Simulation summary

crystal, symmetry, system, method, remark, on-site force constant of N (softest direction) [eV/Å²], on-site force constant of N (intermediate direction) [eV/Å²], on-site force constant of N (stiffest direction) [eV/Å²]
B4 zinc oxide, -, "nitrogen substituting for oxygen, q = +1, 2 unpaired spins", PBEsol, "from a small supercell, whose images affect the defect strongly; sensitive to a small gap between the defect's levels", 11.2, 13.3, 14.0
bixbyite In2O3, Ia-3, "interstitial N, charge +3", PBEsol, "rough, as an atom is too loosely held to be harmonic", 8.8, 46.3, 47.8